Calculated properties

[PET-OMAD, Reuss's bound at 300 K (on a structure that the potential relaxed and DFT didn't)] ZrPtSn (F-43m): Reuss bulk modulus at 300 K by a learned potential = 132 GPa
[PET-OMAD, Reuss's bound at 300 K (on a structure that the potential relaxed and DFT didn't)] Heusler ScNi₂Sn (Fm3̄m, cubic): Reuss bulk modulus at 300 K by a learned potential = 126 GPa
[a learned potential, Reuss's bound at 300 K, on a structure that the potential relaxed and DFT didn't] NiAlSi₂P₄ (I4̄2m, tetragonal): Reuss bulk modulus at 300 K by a learned potential = 103.7 GPa
[a learned potential, Reuss's bound at 300 K, on a structure that the potential relaxed and DFT didn't] Sc3Mo2Sn3Si (P63/mcm): Reuss bulk modulus at 300 K by a learned potential = 117.3 GPa